* Ag₃Mn₃VS₈ (space group R3̄m, rhombohedral), +1.5% biaxial strain in the (0001) plane: SevenNet-l3i5 (machine-learned potential) cell volume per atom 19 Å³ per atom